Computed values

DFT (PBEsol) run on K2Au2ZrTe4 [C222] finished: hole conductivity effective mass (directional harmonic mean) = 0.538 m0, median energy of optical excitations = 2.887 eV
r2SCAN meta-GGA run on Ca2CdPSb [#36], +0.5% uniaxial strain along [100] finished: hole conductivity effective mass (directional harmonic mean) = 0.488 m0, elastic strain energy = 0.159 meV per atom, uniaxial stress σ (positive in tension) = 0.428 GPa